Computed values

At the DFT (r2SCAN) level, the (101) surface of Pd5CrAs [P4/mmm] (top layer a half-occupied layer of Pd, then Pd and Pd) shows an on-site magnetic moment μ of the outermost Cr atoms of 3.49 μB.

According to DFT (r2SCAN), the (001) surface of Fe4YGe2 [P4_2/mnm] (top layer Fe4YGe2, then Fe4YGe2) has an on-site magnetic moment μ of the outermost Fe atoms of 2.88 μB.